Formula  System  Functional  Remark  Result
(0001)-oriented LaF3 surface  reaction La(acac)* + F* + Hacac(g) → La(acac)2* + HF(g) at a top La atom (originally bonded to 9 F), 1.33 nm² surface cell  r²SCAN+rVV10  not checked against measurements; a state may be metastable  reaction energy of the ligand's uptake 0.11 eV
tetragonal (P42/nmc) phase of Hf0.5Zr0.5O2 doped with Ba on 9.38% of cation sites, with 4.69% of the O sites vacant for charge compensation  cell and ions relaxed to zero stress, single Zr15Hf14Ba3O61 SQS cell  LDA  not checked against measurements; the tetragonal cell is distorted, and is tetragonal only on average  shortest edge of the pseudocubic cell 5.105 Å; middle edge of the pseudocubic cell 5.106 Å; longest edge of the pseudocubic cell 5.111 Å
hydroxylated alpha-Al2O3 (0001) surface with 15.3 bridging OH groups per square nanometre  reaction O-H* + O-SiHCl2* → (O)2SiHCl* + HCl (later ligand exchange; following O-H* + SiHCl3 → O-SiHCl2* + HCl; the grafted Si is bonded to one O of the surface), 1.37 nm² surface cell  RPBE//r²SCAN+rVV10  r2SCAN+rVV10 missed its lab check on barriers  activation barrier 0.53 eV; reverse barrier (from the adsorbed products) 0.28 eV; overall barrier (largest rise from any state to a later one, desorption included) 0.53 eV
interstitial H at the interfaces of Si3N4 on both polar surfaces of Al0.25Ga0.75N  1.2 Å into the Al0.25Ga0.75N from interface 1, the metal face, (0001), of Al0.25Ga0.75N against Si3N4, bonded to 1 N at charge +1, bonded to 2 Al + 1 Ga at charge -1  HSE06  one site in one model; a metastable level; the H stays a proton, with its electrons on the stack's own atoms; its depth differs with its charge; this method missed its lab check; includes rebonding  vertical level above valence band of Al0.25Ga0.75N (charge 0 to -1) 4.28 eV; relaxation energy after the vertical transition (charge 0 to -1) 1.92 eV; vertical level above valence band of Al0.25Ga0.75N (charge -1 to 0) 1.00 eV; relaxation energy after the vertical transition (charge -1 to 0) 1.36 eV; mass-weighted displacement ΔQ between the charge states (0/-1) 9.5 amu^½ Å